DFT results

Sc-Co-Pd-Zn compound Sc4CoPd2Zn in R-3m, no. 166, (10-10) facet, thickness t = 5.3 Å | r2SCAN meta-GGA | work function: 3.4 eV
Cs2OsCl5Br in I4mm, (100) surface, 3.6 Å film | r2SCAN meta-GGA | largest spin moment on one atom: 1.354 μB
calcium cadmium iodide (CaCdI4) in C2/m, no. 12, atomically thin sheet, thickness 1 layer | r²SCAN+D3(BJ) (remark: doubtful) | hole mass (harmonic mean over directions): 0.863 m_e
Mg2In9Ga in P4/mmm, neutral In interstitial, 24-atom cell | r2SCAN meta-GGA | largest shift of a host atom: 3.203 Å
magnesium nickel phosphide (MgNiP) in P4/nmm, no. 129, (100) facet, thickness t = 11.3 Å | r2SCAN meta-GGA | work function: 4.2 eV
ScZrTiAl in P4/nmm, (100) surface, 6.2 Å film | r2SCAN meta-GGA | density of states within about 0.2 eV of the Fermi level: 1.450 states/eV per atom
vanadium tin sulfide (VSnS4) in Pmn21, no. 31 | rVV10 | formation energy: -0.7 eV/atom
Pb4AsI5 in C2/m, no. 12 | DFT-LDA | formation energy: -0.7 eV/atom
CoNiAs in Pnma, neutral As vacancy, 24-atom cell | v2-sregTM | density of states within about 0.4 eV of the Fermi level: 0.736 states/eV per atom | spin polarisation near the Fermi level: -23.69 % | net spin moment of the cell: 4.038 μB | largest spin moment on one atom: 1.306 μB
calcium platinum phosphide (CaPtP) in P213, no. 198, (110) facet, thickness t = 8.7 Å | DFT (PBEsol) | surface energy: 1.0 J/m2
Hf-Zr-Ga compound HfZr2Ga2 in P4/mbm, no. 127 | SevenNet-l3i5 (machine-learned potential) | formation energy: -0.5 eV/atom
calcium palladium oxide (Ca2PdO3) in Immm, no. 71 | r2SCAN meta-GGA | volume: 13 Å³/atom
SrLa2, (110) film, about 8 Å thick, with Ba for the outermost Sr | DFT (PBEsol) | density of states within about 0.2 eV of the Fermi level: 1.722 states/eV per atom
lime (CaO), O-site As, 1-in-16 replacement | r²SCAN+D3(BJ)-ATM | substitution energy: 8.4 eV
niobium hemicarbide (10-10) in P-3m1, no. 164, thickness t = 5.4 Å | DFT-LDA (remark: doubtful: it includes the strain energy of another functional's geometry) | surface energy: 3.4 J/m2
Ba2Mg17 in R-3m, neutral Mg vacancy (10-fold site), 38-atom cell | r2SCAN meta-GGA | mean outward shift of the defect site's first shell of neighbours: -0.045 Å | largest shift of a host atom: 0.079 Å